First-principles data

orthorhombic Ga2ZrO5 (Cmcm, No. 63) / PBEsol / E_f: -2.5 eV per atom
tetragonal Pb2SnTi3O9 (P4/mmm, No. 123) / MACE-MPA-0 (machine-learned potential) / E_f: -2.4 eV per atom